Calculated properties

| compound | system | theory | remark | result |
|---|---|---|---|---|
| amorphous WO3 with an OH density of 4.1 nm⁻², as a model of native W oxide | reaction MoCl5 → MoCl4* + Cl* at a full inhibitor layer of bis(dimethylamino)dimethylsilane (bound by SiMe2(NMe2)2 + 2 H* → SiC4H13N* + C2H7N; 2.0 per nm²), less one molecule per cell,, supercell area 1.46 nm², p_gas = 10 Pa | transition-state theory on optB88-vdW//r2SCAN+rVV10 | not checked against measurements; an unconfirmed saddle; one patch of a glass that a learned potential made; the product can fall back, so it assumes a further step that takes 1 s; with estimated vibrations | log10 of the net rate per site in s⁻¹ at 250 °C, ignoring competing reactions -5.0; log10 of the net rate per site in s⁻¹ at 400 °C, ignoring competing reactions -4.1; log10 of the net rate per site in s⁻¹ at 550 °C, ignoring competing reactions -5.5 |
| In-Ga-Zn oxide (amorphous, 10:1:1 metal atomic ratio) | O atom (bonded to 2 In and 1 Ga; 3.40 Å from the defect) at an O vacancy (charge +2; the missing O was bonded to 3 In; nearest metals In at 2.3 Å, In at 2.5 Å, In at 3.0 Å, In at 3.2 Å and In at 3.5 Å) | r²SCAN | not checked against measurements; a learned potential made the glass; without the cell's charged background, about 0.2 eV higher per unit of positive charge; with the core hole its sign may differ | initial-state O 1s core-level binding energy shift relative to the O average in the defect-free film 1.02 eV; ΔEB(O 1s, initial state) with respect to the same site in the defect-free cell 0.17 eV |
| ZrO2 (Pca2₁) doped with Si at 6.25% of the cation sublattice | Zr30Si2O64 SQS (one configuration), (111) film, in-plane strain 0% biaxial, single domain, long axis labelled 1, polarization axis labelled 3 with its sense taken from the fluorite parent | r2SCAN+rVV10 | not checked against measurements | piezoelectric stress constant e33 -1.60 C/m²; piezoelectric stress constant e31 -1.52 C/m²; piezoelectric stress constant e32 -1.61 C/m²; piezoelectric stress constant e15 -0.26 C/m²; piezoelectric stress constant e24 0.88 C/m² |
| In-Ga-Zn oxide (amorphous, 3:1:2 metal atomic ratio) | In atom (bonded to 5 O at 2.06 to 2.24 Å), defect-free, melt-quenched sample 3 | HSE06 on r2SCAN geometries | such values missed their lab check, which had only other elements; a learned potential made the glass | ¹¹⁵In NMR quadrupolar coupling parameter C_Q 282 MHz |